Pb3BaTe4 (Cmmm, #65)
functional: DFT (LDA)
hole mass (harmonic mean over directions): 0.359 m_e

In2B4P3Sb3 (P3m1, #156)
functional: DFT-PBEsol
shear modulus (Hill average): 52.64 GPa
Young's modulus (Hill average): 131.6 GPa
elastic constant C11: 155.7 GPa
elastic constant C12: 49.23 GPa
elastic constant C13: 41.74 GPa
elastic constant C33: 217.6 GPa

GaCd2AgSe3S (Cm, #8)
functional: DFT-r2SCAN
remark: doubtful
static permittivity: 10.1

CuPF6 (Fm-3m)
functional: DFT-HSE06
computed smallest direct gap: 3.335 eV

Cu2BaAsP (I4mm, #107)
functional: DFT-PBEsol
remark: without LO-TO splitting
top optical phonon: 272 cm-1

MgCa2F6 (P-31m), -1.5% uniaxial strain along [0001]
functional: DFT-PBEsol
volume: 13.3 Å³/atom

Ir5Mo (Cmmm, #65), at 16 gigapascals
functional: DFT-r2SCAN
lowest optical phonon at the zone centre (negative if imaginary): 117.5 cm⁻¹

Ta8AlGaGe2 (P422)
functional: DFT-PBEsol
density of states within about 0.4 eV of the Fermi level: 0.595 states/eV per atom

LaLuAg2Cu2Zn6 (Imm2), -0.8% biaxial strain in the (010) plane
functional: DFT-PBEsol
volume: 16.7 Å³/atom

CaMgAgY (F-43m)
functional: DFT-r2SCAN
remark: without LO-TO splitting
top optical phonon: 226 cm-1

HfSe (I4_1md, #109)
functional: DFT-r2SCAN
volume: 19.4 Å³/atom

Mg2K2Si2O7 (P-31m, #162)
functional: MACE-MPA-0 (machine-learned potential)
remark: without LO-TO splitting
top optical phonon: 885 cm-1